Computed values

zincblende boron phosphide, H$_{i}$ defect, in the q = -1 charge state by r²SCAN => d_H–P (4 nearest P) 1.92 Å, force constant k of the H–P stretch (4 nearest P atoms) -1.2 eV/Å², d_H–B (6 nearest B) 2.29 Å, force constant k of the H–B stretch (6 nearest B atoms) 1.6 eV/Å²